DFT results

Ga3P2As in P-4m2, [100] axis strained uniaxially by +0.75%; PET-OMAD-S (machine-learned potential); E_strain: 0.430 meV/atom; uniaxial stress (tension positive): 0.845 GPa